DFT results

1. 4H-silicon carbide, N–H complex (N_i–H_i), 4H polytype, charge +1, spin 1/2, about Cs symmetry, nucleus: C with 4 Si at 1.85 to 1.91 Å, 3.73 Å from the atom with the most spin, mean of 2 alike: DD-PBE0 on HSE06 geometries isotropic HFCC for ¹³C 15.6 MHz, ¹³C anisotropic hyperfine parameter b (A∥ = a + 2b) 4.86 MHz, Voronoi atomic spin population ρ 0.044 electrons